First-principles data

DFT (r2SCAN) run on Zr₅GeSb₃ (P6₃/mcm), silicon substitutional on antimony (SiSb), substituted fraction x = 1/12 finished: density of states within about 0.4 eV of the Fermi energy = 0.437 states/eV per atom